First-principles data

Q: What does dielectric-dependent range-separated hybrid r2SCAN give for free-standing 2H-WSe2 monolayer containing Zr_W beside V_Se (remark: such values missed their lab check)?
A: The (−1/−2) defect level above the top of the valence band is 1.84 eV, the (−1/−2) defect level below the bottom of the conduction band is 0.74 eV and the ε(-1/-2) − E_vac is -3.93 eV.

Q: What does ωB97M(2)//PBE0-D3(BJ) give for the gas-phase reaction WO2HF → WO2 + HF (remark: not checked against measurements)?
A: The reaction enthalpy ΔHr at T = 298 K is 372.4 kJ/mol.

Task: estimate the r2SCAN-D4//ωB97X-D3(BJ) result for gaseous SbCl2Br (name: bromodichloroantimony) (remark: not checked against measurements).
Answer: VIE 10.11 eV, adiabatic ionization potential 9.93 eV, VEA 0.58 eV, adiabatic electron affinity 1.99 eV and negative-ion vertical detachment energy 3.50 eV

Task: estimate the ωB97X-D3(BJ) result for the gas-phase oxidative addition IrCp(CO) + SiH4 → IrH(SiH3)Cp(CO).
Answer: Si···H separation in the product after cleavage of this bond 2.51 Å, residual Si···H Mayer bond order in the product after cleavage of that bond 0.09, Ir-Si distance in the product (new bond) 2.34 Å, MBO(Ir–Si) for the new bond in the product 0.94, Ir-H distance in the product (new bond) 1.58 Å and MBO(Ir–H) for the new bond in the product 0.83

Q: What does r2SCAN+rVV10 give for wurtzite Al0.75Sc0.25N with Y on 8.33% of the cation sites ((0001) film at +1% biaxial strain, one quasi-random Al32Sc12Y4N48 cell, single domain) (remark: not checked against measurements)?
A: The e33 piezoelectric coefficient is 2.64 C m⁻², the e31 piezoelectric coefficient is -0.72 C m⁻², the e15 piezoelectric coefficient is -0.24 C m⁻² and the effective thin-film piezoelectric coefficient e31,f is -2.34 C m⁻².

Q: What does transition-state theory on rev-vdW-DF2//r2SCAN+rVV10 give for 1-hexyne adsorbed on amorphous Al2O3 with 7.2 OH/nm² (1.11 nm² supercell, gas pressure 10 Pa) (remark: not checked against measurements; includes a surface proton's move; one patch of a glass that a learned potential made; the slab has a lower form)?
A: The log10(equilibrium coverage) of the molecularly adsorbed species at 250 °C, as a fraction of sites and with reactions neglected is -6.6.

Task: estimate the HSE06 result for a carbon–magnesium defect pair (C_{O}–Mg_{Ga}) in monoclinic Ga2O3 (most stable configuration of each charge state) (remark: the pair may not be bound; its two charges lie on unlike sites or axes; not checked against measurements).
Answer: (−1/−2) defect level above the top of the valence band 3.81 eV, shift per unit pressure of the (-1/-2) defect level measured from the valence band edge, ET − EV 29 meV/GPa and d(EC − ET)/dp, -1/-2 level 18 meV/GPa

Task: estimate the PBEsol result for Sr4Ti3O10 in the Ruddlesden-Popper structure ((001) film at +2% biaxial strain, space group Aea2) (remark: not checked against measurements).
Answer: minimum Γ-point optical phonon wavenumber (34-atom cell, without LO/TO splitting) 54 1/cm and highest zone-centre optical phonon frequency in the 34-atom cell without LO-TO splitting 796 1/cm